Task: estimate the PBE result for a freestanding sheet of ordered GaSe0.5S0.5.
Answer: m_e* 0.19 m₀

Task: estimate the PBEsol result for Zr3Au (Pm-3n) (in the unit cell of Ta3Au).
Answer: electronic density of states near the Fermi level (within about 0.2 eV) 0.911 states/eV per atom

Q: What does MACE-MPA-0 (machine-learned potential) give for CuMnP (P-62m) (remark: doubtful: it relaxed to a cell whose proportions differ from the given one's by over 8%)?
A: The c44 is 42.88 GPa.

Task: estimate the WC result for Au2InSn (P4/mmm).
Answer: mean Fermi speed 11.11 10⁵ m/s

Task: estimate the PBE+D3(BJ) result for LiInS2 (Pmmm) (remark: doubtful: it includes the strain energy of another functional's geometry).
Answer: ΔH_f -0.69 eV per atom

Task: estimate the PBEsol result for ordered Sn0.2Ge0.8Te (R3m).
Answer: cell parameter a 4.214 Å, c lattice constant 52.94 Å, crystal density 6.409 g/cm3 and avg. NN distance r_NN 2.879 Å

Task: estimate the PBEsol result for Ca6PSbCl6 (P4/mmm) (on the lattice of Ca6PAsCl6).
Answer: calculated lowest direct band-gap energy E_dir 1.681 eV

Q: What does rev-vdW-DF2 give for Sn2CTe2 (I4/mmm)?
A: The ΔH_f is 0.58 eV per atom.

Task: estimate the PBEsol result for ZnCr2O2Se2 (Cm) (spins ferromagnetic).
Answer: largest local magnetic moment (spin contribution) 2.498 μ_B

Q: What does PBE give for a freestanding sheet of HfZrTiSe6 (both in-plane lattice constants changed by -2.4%)?
A: The calculated VBM–CBM gap is 0.00 eV.

Task: estimate the PBE result for Al3As2Sb (P3m1).
Answer: lowest zone-center optical phonon frequency (negative if imaginary) 53.35 cm⁻¹

Task: estimate the r2SCAN result for Bi2TiAlO6 (P4/mmm) (under 1.5 GPa).
Answer: volumetric strain -0.740 %

Q: What does MEAM (force field) give for Pt5Al3 (Pbam)?
A: The volume is 14.3 A^3/atom.

Q: What does vdW-DF-C09 give for RuO4 (C2/c)?
A: The m_e* is 2.44 m₀.

Q: What does PBEsol give for PtP2 (C2/c)?
A: The ΔH_f is -0.62 eV per atom.

Task: estimate the PBEsol0 result for Sr2InVS6 (Pmm2) (under 2 GPa).
Answer: calculated VBM–CBM gap 1.10 eV